Al₈CdGa₈Mg₆MnO₃₂ [#1] was studied in r2SCAN meta-GGA, where its formation energy per atom equals -2.71 eV per atom.
Within HSE06 hybrid DFT, C₅₁O [#146] is found to have a formation energy per atom of 0.18 eV per atom.
Within r2SCAN meta-GGA, Hf2Ti2C3H [C2/m] is found to have a formation energy per atom of -0.94 eV per atom.
Within r²SCAN+rVV10, AgAsCs₂ [#63] is found to have a formation energy per atom of -0.50 eV per atom.